DFT results

## La8Ir4Pt (C2/m)
r2SCAN meta-GGA results
electric field gradient Vzz at Pt: 5.85 ×10²¹ V/m²
quadrupole asymmetry parameter for platinum: 0.34

## a-Hf16.67O66.67Si16.67, substitutional chromium impurity at the hafnium site (Cr_Hf), average over sites
HSE06 hybrid DFT results
remark: this method failed its lab check; a learned potential made the glass; only 2 of 6 sites gave a value
effective electron–electron correlation energy U (charge state +1): 0.78 eV